Computed values

Within harmonic transition-state theory on RPBE//rev-vdW-DF2, CH₃OH(a) → CH₃O(a) + H(a) on the Ru(0001) surface with a preadsorbed chlorine density of 5.9 atoms/nm² (in-plane cell area 1.02 nm²) (remark: any barrier to entering the layer is left out) is found to have a log10 γ (reaction probability per gas-phase collision with the surface, no blocking by the layer, 300 °C) of -10.2. Within harmonic transition-state theory on rev-vdW-DF2, the reaction Mo((CH3)3CN)2Cl2* → Mo((CH3)3CN)Cl2* + (CH3)3CN* on Mo(110) precovered with 24.0 B per nm² (1.75 nm² cell) (remark: this method missed its lab check on clean surfaces' barriers; the barrier may be far too high, as the path may not begin at the reactant's lowest pose; the search may have missed a lower arrangement of the layer; may be too fast, as any rise to the separated fragments isn't counted) is found to have a log10 of the reaction probability per gas-surface collision at 300 °C of 0.0. Within harmonic transition-state theory on r2SCAN+rVV10//rev-vdW-DF2, CH₃CH(CH₃)OH* dissociation to CH₃CH(CH₃)O* + H* on CH₂CHCH₂/Rh(111) with 3.0 CH₂CHCH₂ species/nm² (in-plane cell area 1.01 nm²) (remark: the same calculation in rev-vdW-DF2 missed its lab check on clean surfaces' barriers; any barrier to entering the layer is left out; the slab's lower magnetic state isn't used; may be too fast, as any rise to the separated fragments isn't counted) is found to have a log10 γ (reaction probability per gas-phase collision with the surface, no blocking by the layer, 300 °C) of -1.9. Within harmonic transition-state theory on optB88-vdW//rev-vdW-DF2, the reaction AlH2(EtCp)* → AlH(EtCp)* + H* on Al/Ru-terminated RuAl(110) (remark: the same calculation in rev-vdW-DF2 missed its lab check on barriers) is found to have a log10 of the reaction probability per gas-surface collision at 300 °C of 0.0.